Simulation summary

SiGe (space group F-43m) doped with 2.2×10²⁰ cm⁻³ Sb occupying 0.926% of the Ge sublattice (neutral dopants arranged periodically in an ordered alloy, fixed undoped r2SCAN cell, without spin-orbit interaction) was studied in TASK on r²SCAN geometries (remark: not checked against measurements), where its number of free electrons donated by each dopant atom equals 1. Sn-substituted perovskite CaTiO3 (6 Sn on Ti sites per 8 formula units) (one special quasirandom structure, stress-free, space group P21) was studied in DFT-LDA (remark: not checked against measurements), where its computed Eg equals 3.23 eV. A surface Zr atom (bonded to 6 O, and to O of the adsorbate; 1.7 Å below the adsorbate-free surface's top heavy atom) beside reacted CF3COOH (split into C2F3O2 (on Zr) and H (on O)) on hydroxyl-covered monoclinic ZrO2(-111) with a bridging OH density of 4.5 × 10¹⁴ cm⁻² (coverage 0.75 × 10¹⁴ cm⁻²) was studied in HSE06 ΔSCF on r²SCAN+rVV10 geometries (remark: its lab check passed, but had no case like this; its calibration, in a metal, may not carry over; other products may be lower; less sure for a transition metal in a compound), where its Zr 3d5/2 BE (vs. E_vac of the adsorbate-free surface, one-point calibration to experiment) equals 186.34 eV. Within PW6B95-D3(BJ)//ωB97X-D3(BJ), the gas-phase abstraction WH2Cp2 + CH3 → WHCp2 + CH4 (remark: the same calculation in ωB97M-V missed its lab check on activation energies; strong spin-orbit coupling is left out) is found to have an enthalpy of the doublet transition state relative to the separated reactants at 298 K of 3.2 kJ/mol.